| Compound | Space group | Functional | Mean distance to the nearest neighbour [Å] | Lattice constant a [Å] | Mean distance from the Ru site to its 12 nearest neighbours [Å] |
|---|---|---|---|---|---|
| HfRu$_{3}$ | Pm-3m, No. 221 | r2SCAN meta-GGA | 2.773 | 3.922 | 2.773 |